With r²SCAN with a full core hole, we obtain for an O atom (neighbours Zn at 1.89 Å (which has 4 O), Ga at 1.97 Å (4 O), In at 2.37 Å (6 O), In at 2.37 Å (6 O); 1.89 Å from the defect) at an O vacancy (charge 0; the missing O was bonded to 1 In and 2 Ga; nearest metals Ga at 1.6 Å, Ga at 1.8 Å, In at 2.3 Å, Zn at 2.9 Å and Zn at 3.0 Å) in a-InGaZnO4 (smeared by 1 eV, energy axis anchored to the peak position measured for ZnO) (remark: not checked against measurements; a learned potential made the glass) an O K-edge σ_abs at peak 1 of 3 of 0.99 Mb, an O K-edge XANES peak height (absolute cross section, 2nd of 3 peaks) of 0.65 Mb and an O K-edge absorption cross section at the 3rd of 3 peaks of 0.73 Mb.